Simulation summary

PdSe2 (Pa-3), -1.5% biaxial strain in the (111) plane by LDA => DOS within ~0.4 eV of EF 0.559 states/eV per atom
LuNi2Si2 (I4/mmm) by CHGNet 0.3.0 (machine-learned potential) => mean atomic volume 14 Å3/atom
GdGa2AlO6 (Cm) by PBEsol => average of the 6 shortest interatomic distances from the Gd site 2.258 Å
SiO2 (P3_121) by r²SCAN+D3(BJ)-ATM => mean clamped-ion dielectric constant 2.418, zero-frequency electronic refractive index (directional average) 1.555, signed birefringence (nε − nω) 0.009; vs expt.: electronic permittivity = 2.4 (α-quartz), refractive index = 1.54 (quartz, at 633 nm), size of the birefringence = 0.009 (quartz (amethyst), single crystal)
LiMg6GaO8 (P4/mmm) by PBE (remark: doubtful) => hole conductivity effective mass (directional harmonic mean) 1.413 mₑ
InPb2NbO6 (P4/mmm) by PBEsol => formation energy per atom -1.8 eV/atom
Tl2TeCl6 (Fm-3m), +2% uniaxial strain along [001] by LDA => theoretical density 5.342 g/cc, mean distance to the closest neighbouring atom 2.719 Å, distance from tellurium to the closest atom in its first coordination shell 2.514 Å, longest Te bond length in the first coordination shell 2.526 Å, mean lateral strain ε_lat -0.653 %
VO2 (Pnma), +1.8% shear strain between [100] and [001] by MACE-MPA-0 (machine-learned potential) (remark: doubtful: it relaxed to a cell whose proportions differ from the given one's by over 8%) => energy relative to the unstrained structure 0.361 meV/atom, tangential stress 0.376 GPa